Simulation summary

BaSrPd<sub>2</sub>In<sub>4</sub> (Amm2, No. 38) was studied in DFT (r2SCAN), where its maximum phonon energy equals 20 meV.
Y<sub>2</sub>RhSi<sub>3</sub> (P6<sub>3</sub>/mmc, No. 194) was studied in DFT (r2SCAN), where its maximum phonon energy equals 57 meV.
SrPd2Si2 (I4/mmm) was studied in DFT (r2SCAN), where its maximum phonon energy equals 38 meV.
NbCuSi<sub>2</sub> (P4/nmm, No. 129) was studied in DFT (r2SCAN), where its maximum phonon energy equals 54 meV.
DyCdGa (P-62m) was studied in DFT (r2SCAN), where its maximum phonon energy equals 24 meV.
C49 HfSi2 (Cmcm) was studied in PBEsol + SOC, where its maximum phonon energy equals 56 meV.
Within DFT (r2SCAN), BaIn<sub>4</sub> (I4/mmm, No. 139) is found to have a maximum phonon energy of 21 meV.
CaGa<sub>2</sub>Al<sub>2</sub> (I4/mmm, No. 139) was studied in DFT (r2SCAN), where its maximum phonon energy equals 37 meV.
Positive charge carriers (holes) in Al<sub>7</sub>BN<sub>8</sub> (Cm, No. 8) was studied in PBEsol on HSE06 bands, where its maximum phonon energy equals 119 meV.
Within DFT (r2SCAN), Pr<sub>2</sub>InGe<sub>2</sub> (P4/mbm, No. 127) is found to have a maximum phonon energy of 28 meV.
ScZnAl<sub>2</sub> (P4/mmm, No. 123) was studied in DFT (r2SCAN), where its maximum phonon energy equals 46 meV.
V4AuGaC2 (P-6m2) was studied in DFT (r2SCAN), where its maximum phonon energy equals 89 meV.
BaNb<sub>4</sub>O<sub>6</sub> (P4/mmm, No. 123) was studied in DFT (r2SCAN), where its maximum phonon energy equals 79 meV.
SrCoB (P4/nmm, No. 129) was studied in DFT (r2SCAN), where its maximum phonon energy equals 81 meV.
Within DFT (r2SCAN), Y<sub>6</sub>Mg<sub>5</sub>In (Cmmm, No. 65) is found to have a maximum phonon energy of 29 meV.
L12 lanthanum tristannide (Pm-3m, No. 221) was studied in DFT (r2SCAN), where its maximum phonon energy equals 18 meV.